With DFT (r2SCAN), we obtain for Mn2SnGe in I4mm an electronic DOS in a window of about ±0.2 eV centered on the Fermi energy of 0.613 states/eV per atom and an average band velocity magnitude at EF of 1.289 10⁵ m/s.
Calculations on Al2Pt3Mg3 in Immm with DFT (PBEsol) yield an electronic DOS in a window of about ±0.2 eV centered on the Fermi energy of 0.281 states/eV per atom.
With WC, we obtain for PtCdBa in P4/nmm (remark: doubtful) an electronic DOS in a window of about ±0.2 eV centered on the Fermi energy of 0.302 states/eV per atom.
Calculations on Sn7Ir2Ca in I4/mmm with optB88-vdW yield an electronic DOS in a window of about ±0.2 eV centered on the Fermi energy of 0.420 states/eV per atom.
Calculations on InNi3Sc4 in R-3m with DFT (PBEsol) yield an electronic DOS in a window of about ±0.2 eV centered on the Fermi energy of 0.645 states/eV per atom, a Voigt–Reuss–Hill shear modulus of 38.25 GPa, an E_Hill of 102.3 GPa, a C11 of 156.4 GPa, a C12 of 90.00 GPa and a C13 of 70.32 GPa.
With DFT-LDA, we obtain for Al5Ni4Co in P3m1 an electronic DOS in a window of about ±0.2 eV centered on the Fermi energy of 0.686 states/eV per atom, a spin polarization near EF of -20.93 % and a largest on-site spin moment of 0.891 μB.
Calculations on Sb2CuCS2 in P3m1 with DFT (r2SCAN) yield an electronic DOS in a window of about ±0.2 eV centered on the Fermi energy of 0.296 states/eV per atom.
Calculations on NiNbSi3 in Cmmm with DFT-LDA yield an electronic DOS in a window of about ±0.2 eV centered on the Fermi energy of 0.507 states/eV per atom.